First-principles data

[DFT-LDA] MgSn₂O₃, 2D slab: lattice parameter a = 5.389 Å, b = 16.09 Å, average nearest-neighbor distance = 2.035 Å, vertical height h between the lowest and highest atoms = 2.362 Å, smallest first-neighbour distance of oxygen = 1.956 Å, longest O–X distance (X = first-shell neighbor) = 2.225 Å
[r2SCAN+rVV10] W₂Mo₂Se₇Te (Cm), +1.5% biaxial strain in the (100) plane: lattice parameter a = 27.07 Å, b = 3.383 Å, c-axis length = 5.852 Å, crystallographic density Dx = 7.869 g/cm3, average nearest-neighbor distance = 2.552 Å, smallest first-neighbour distance of selenium = 2.526 Å